{"formula": "amorphous ternary oxide containing indium and gallium in a mole ratio of 1 to 1", "case": "O atom (bonded to 3 In and 1 Ga; 2.65 Å from the defect) at an O vacancy holding one H (charge -1; as H on metal; the missing O was bonded to 3 In and 1 Ga; nearest metals Ga at 1.7 Å, In at 1.8 Å, In at 2.5 Å, Ga at 3.6 Å and Ga at 3.7 Å)", "xc": "HSE06 on r2SCAN geometries", "remark": "such values missed their lab check; a learned potential made the glass; metals trap two of the electrons, and in HSE06 such forms are almost never as stable as charge +1", "¹⁷O quadrupolar coupling constant C_Q [MHz]": -2.06}
{"formula": "amorphous ternary oxide containing indium and gallium in a mole ratio of 2 to 1", "case": "O atom (bonded to 2 In and 1 Ga; 1.58 Å from the defect) at interstitial H (charge +1; as a hydroxyl; nearest metals In at 2.4 Å, In at 2.6 Å, In at 2.7 Å, In at 2.7 Å and Ga at 2.9 Å)", "xc": "r2SCAN meta-GGA", "remark": "such values missed their lab check; a learned potential made the glass", "¹⁷O quadrupolar coupling constant C_Q [MHz]": -2.76, "asymmetry parameter of the nuclear quadrupole interaction": 0.47}
{"formula": "In2O3 in the amorphous state", "case": "O atom (bonded to 3 In; 3.28 Å from the defect) at an O vacancy (charge +2; the missing O was bonded to 4 In; nearest metals In at 2.2 Å, In at 2.3 Å, In at 2.3 Å, In at 2.7 Å and In at 3.6 Å)", "xc": "HSE06 on r2SCAN geometries", "remark": "such values missed their lab check; a learned potential made the glass; includes a lasting rearrangement of the glass", "¹⁷O quadrupolar coupling constant C_Q [MHz]": 5.34}
{"formula": "InGaZnO4 in the amorphous state", "case": "O atom (bonded to 1 In, 1 Ga and 1 Zn; to 1 In, 1 Ga and 2 Zn without the defect; 1.74 Å from the defect) at an O vacancy (charge +2; the missing O was bonded to 2 Ga and 1 Zn; nearest metals Zn at 1.8 Å, Ga at 2.2 Å, Ga at 2.3 Å, Zn at 2.9 Å and Zn at 3.4 Å)", "xc": "HSE06 on r2SCAN geometries", "remark": "such values missed their lab check; a learned potential made the glass", "¹⁷O quadrupolar coupling constant C_Q [MHz]": 4.82}
{"formula": "amorphous multicomponent oxide with In, Ga and Zn cations in a mole ratio of 1:3:2", "case": "O atom (bonded to 2 In and 2 Ga at 1.96 to 2.33 Å), undefected host, quenched structure no. 1", "xc": "HSE06 on r2SCAN geometries", "remark": "such values missed their lab check; a learned potential made the glass", "¹⁷O quadrupolar coupling constant C_Q [MHz]": 2.71}
{"formula": "amorphous multicomponent oxide with In, Ga and Zn cations in a mole ratio of 1:3:6", "case": "O atom (bonded to 2 Ga and 1 Zn; 3.41 Å from the defect) at an O vacancy holding one H (charge -1; as H on metal; the missing O was bonded to 1 In, 1 Ga and 1 Zn; nearest metals Ga at 2.1 Å, Zn at 2.3 Å, Zn at 3.1 Å, In at 3.4 Å and Zn at 3.5 Å)", "xc": "HSE06 on r2SCAN geometries", "remark": "such values missed their lab check; a learned potential made the glass; it may ionize in a larger cell; metals trap two of the electrons, and in HSE06 such forms are almost never as stable as charge +1", "¹⁷O quadrupolar coupling constant C_Q [MHz]": 5.25}
{"formula": "amorphous ternary oxide containing indium and gallium in a mole ratio of 1 to 2", "case": "O atom (bonded to 1 In and 2 Ga at 1.81 to 2.21 Å), undefected host, quenched structure no. 2", "xc": "r2SCAN meta-GGA", "remark": "such values missed their lab check; a learned potential made the glass; the sign means little, as η is near 1", "¹⁷O quadrupolar coupling constant C_Q [MHz]": -4.64, "asymmetry parameter of the nuclear quadrupole interaction": 0.91}
{"formula": "amorphous ternary oxide containing indium and zinc in a mole ratio of 1 to 5", "case": "O atom (bonded to 1 In and 3 Zn; 3.48 Å from the defect) at an O vacancy holding one H (charge -1; as H on metal; the missing O was bonded to 4 Zn; nearest metals Zn at 1.8 Å, Zn at 1.9 Å, Zn at 2.2 Å, Zn at 2.8 Å and Zn at 3.4 Å)", "xc": "HSE06 on r2SCAN geometries", "remark": "such values missed their lab check; a learned potential made the glass; it may ionize in a larger cell; metals trap two of the electrons, and in HSE06 such forms are almost never as stable as charge +1", "¹⁷O quadrupolar coupling constant C_Q [MHz]": 1.06}